DFT results

[r²SCAN] GeMoSi3Ti3 [Pmm2, orthorhombic]: DOS within ~0.2 eV of E_F = 0.496 states/eV per atom
[PBE+rVV10L] AgAsClNi [R3m, rhombohedral], P = 10 GPa: DOS within ~0.2 eV of E_F = 0.569 states/eV per atom, Fermi-surface average of v_F = 3.169 10⁵ m/s
[AM05] AsBGaSb [Pmm2, orthorhombic], uniaxially strained by -1.5% along [100]: DOS within ~0.2 eV of E_F = 0.060 states/eV per atom
[GGA-PBEsol] GeS2Se2Si, two-dimensional crystal: DOS within ~0.2 eV of E_F = 0.198 states/eV per atom
[BLYP] AuNi2Pb [Fm-3m, cubic]: DOS within ~0.2 eV of E_F = 0.866 states/eV per atom, Fermi-surface average of v_F = 4.159 10⁵ m/s
[r²SCAN] NbO4Os [Cmmm, orthorhombic], uniaxially strained by -1% along [100]: DOS within ~0.2 eV of E_F = 0.508 states/eV per atom, strain-induced change in total energy = 1.382 meV/atom, axial stress under uniaxial loading (tensile positive) = -3.638 GPa
[RPBE] Al5AuW2 [P4/mmm, tetragonal] (remark: doubtful): DOS within ~0.2 eV of E_F = 0.201 states/eV per atom
[SCAN] NaLiSn4As4 [P2/m], +0.8% biaxial strain in the (001) plane: DOS within ~0.2 eV of E_F = 0.294 states/eV per atom
[LDA] Ni2Sb2Sr [P-4m2, tetragonal] (remark: doubtful): DOS within ~0.2 eV of E_F = 0.441 states/eV per atom
[GGA-PBEsol] Ge5Pt3S3Se5, two-dimensional crystal: DOS within ~0.2 eV of E_F = 0.376 states/eV per atom
[GGA-PBE] L12 TaCo3 [Pm-3m], +1.5% biaxial strain in the (111) plane: DOS within ~0.2 eV of E_F = 0.937 states/eV per atom, Fermi-surface average of v_F = 2.563 10⁵ m/s
[r²SCAN] N4Nb2WZr [Cm, monoclinic]: DOS within ~0.2 eV of E_F = 0.263 states/eV per atom